formula  system  theory  remark  result
amorphous InGaZnO4 of low density (5.24 g/cm³)  O atom (bonded to 2 In and 1 Ga; to 1 In, 1 Ga and 1 Zn without the defect; 3.77 Å from the defect) at interstitial H (charge +1; as a hydroxyl; nearest metals In at 2.6 Å, In at 2.7 Å, Ga at 3.0 Å, Ga at 3.1 Å and Zn at 3.1 Å)  LAK on r2SCAN geometries  such values missed their lab check; a learned potential made the glass  ¹⁷O NMR quadrupolar coupling parameter C_Q -2.54 MHz
a-In–Ga–Zn–O with cation ratio In:Ga:Zn = 1:3:2  O atom (bonded to 1 In and 2 Ga; 2.94 Å from the defect) at an O vacancy holding two H (charge 0; as two H on metals; the missing O was bonded to 2 In, 1 Ga and 1 Zn; nearest metals In at 1.6 Å, Ga at 1.8 Å, Zn at 2.7 Å, In at 3.3 Å and Ga at 3.8 Å)  DFT-r2SCAN  such values missed their lab check; a learned potential made the glass; the structure isn't a minimum in HSE06; includes a lasting rearrangement of the glass  ¹⁷O NMR quadrupolar coupling parameter C_Q 4.37 MHz; EFG asymmetry parameter η 0.44